Within LDA, SnGe2SiO8 (Imm2) (at a pressure of 8 GPa) is found to have an electron effective mass m* of 0.30 m₀.
Hf3SnPb2O9 (P-3m1) was studied in r²SCAN, where its electron effective mass m* equals 0.29 m₀.
TiSi3O8 (C2) was studied in PBE+rVV10L+U, where its electron effective mass m* equals 5.71 m₀.
Within r2SCAN+D3(BJ), a freestanding sheet of Ga4TeSeS2 (ε_biax = +1% in plane) is found to have an electron effective mass m* of 0.21 m₀.
Zn2MgO3 (P3m1) (at a pressure of 16 GPa) was studied in rev-vdW-DF2, where its electron effective mass m* equals 0.23 m₀.
ZnCdV2O7 (C2/m) (C2 order with 67% unlike pairs) was studied in PBEsol, where its electron effective mass m* equals 2.84 m₀.
CdPbS2O6 (Pm) ((001) in-plane biaxial strain of +0.75%) was studied in PBEsol, where its electron effective mass m* equals 1.11 m₀.
PbHgCaSe3 (P-6) was studied in PBE (remark: doubtful: the gap is so narrow that the bands may be inverted), where its electron effective mass m* equals 0.85 m₀.
Within r²SCAN, ordered Mg0.25Cd0.75S (Pm) (in the MgZn3S4 lattice) is found to have an electron effective mass m* of 0.22 m₀.
Within GLLB-SC, AlGa2N3 (Cmc2_1) ((001) plane strained biaxially by -2.4%, remaining dimensions unchanged) is found to have an electron effective mass m* of 0.26 m₀.
ordered SbCl1.5Br1.5 (Pm) was studied in LDA (remark: doubtful), where its electron effective mass m* equals 5.71 m₀.
Within PBE, ScInZn4O7 (P6_3/mmc) is found to have an electron effective mass m* of 0.21 m₀.
β-silicon nitride (P6_3/m) ((10-10) in-plane biaxial strain of +1%) was studied in PW91, where its electron effective mass m* equals 0.49 m₀. Experimentally, Si3N4 (amorphous) has an electron mass of 0.5 m_e (film, approximate value).
ordered Mg0.2Zn0.8S (R3m) ((0001) in-plane biaxial strain of +1.5%) was studied in PBE+D4, where its electron effective mass m* equals 0.18 m₀.
Within r²SCAN, Mn2SeSO8 (Amm2) ((001) in-plane biaxial strain of +1%) is found to have an electron effective mass m* of 0.54 m₀.
cubic PbTiO3 (Pm-3m) was studied in PBEsol (remark: doubtful), where its electron effective mass m* equals 0.65 m₀.
Al2Ga2SiO8 (C2/m) was studied in PBEsol, where its electron effective mass m* equals 0.34 m₀.
NbLi8K2SbO10 (P1) was studied in PBE, where its electron effective mass m* equals 0.86 m₀.
Within PBEsol, Zr2Pb4Sb2O13 (Imm2) (-2.4% [100] uniaxial strain) is found to have an electron effective mass m* of 0.35 m₀.
ordered MoSe0.5Te1.5 (Imm2) was studied in optB86b-vdW (remark: doubtful), where its electron effective mass m* equals 0.56 m₀.
WMoTe4 (P-6m2) was studied in r2SCAN+rVV10, where its electron effective mass m* equals 0.48 m₀.
Within GLLB-SC, MgSn4S3Se2 (Cm) is found to have an electron effective mass m* of 0.25 m₀.
ordered Cd0.2Zn0.8S (R3m) (+2.25% [0001] uniaxial strain) was studied in PBEsol, where its electron effective mass m* equals 0.16 m₀.
Al3YIn2N6 (Cm) was studied in PBEsol, where its electron effective mass m* equals 0.21 m₀.
Within LDA, monoclinic hafnium dioxide (P2_1/c) ((010) in-plane biaxial strain of +0.5%) is found to have an electron effective mass m* of 1.37 m₀.
calcite-type gallium borate ((10-10) in-plane biaxial strain of +1%) was studied in PBEsol, where its electron effective mass m* equals 0.56 m₀.
GaCu2ScO4 (P-3m1) was studied in PBEsol, where its electron effective mass m* equals 0.47 m₀.
Within PBEsol, ZrGeO4 (zirconium germanate) (P-4m2) is found to have an electron effective mass m* of 0.24 m₀.
Within PBE, SnC (tin carbide) (P6_3mc) is found to have an electron effective mass m* of 0.07 m₀.
ordered Sn0.5Si0.5O2 (Pc) ((001) in-plane biaxial strain of +3%) was studied in PBEsol, where its electron effective mass m* equals 0.60 m₀.
ordered AlSe0.25S0.75 (P3m1) was studied in PBE+D3(BJ), where its electron effective mass m* equals 0.52 m₀.
Cd7S5Se2 (I-4m2) was studied in LDA, where its electron effective mass m* equals 0.07 m₀.